Computed values

MgAg2TeSe4 (space group Imma) was studied in PET-OMat-S (machine-learned potential), where its volume equals 22.8 Å³/atom. Within PBEsol, a neutral V_{Ge} center (site 4 of 6) in ordered Ge0.75Si0.25 (space group R3m) (72-atom supercell, Ge-rich conditions) (remark: doubtful) is found to have a formation energy of 2.01 eV. Within ωB97X, a neutral V_{Sr} center in SrGeN2 (space group P21/c) (periodic cell with 32 atoms) (remark: doubtful) is found to have a calculated widest gap near the Fermi level of 6.473 eV. The (10-10) surface plane of Ir2Mg (space group P63/mmc) (slab thickness = 4.5 Å) was studied in optPBE-vdW (remark: doubtful: it includes the strain energy of another functional's geometry), where its surface energy equals 1.90 J/m2. The (100) surface plane of Pt2TiMgSr (space group I-4m2) (slab thickness = 8.5 Å) was studied in PBEsol, where its work function equals 3.39 eV. The (110) surface of MgSnN2 (space group I-42d) (3.4 Å film) was studied in PBEsol, where its ionization potential equals 5.42 eV. ordered Rb0.8K0.2F (space group I4/m) was studied in SevenNet-0 (machine-learned potential), where its lowest optical phonon at the zone centre (negative if imaginary) equals 70.50 cm⁻¹. A Sb_{As} center (next to 4 Y and 2 Zr) in ZrY3As4 (space group Cmmm) (1 in every 16 substituted) was studied in PBEsol, where its substitution energy equals 1.05 eV.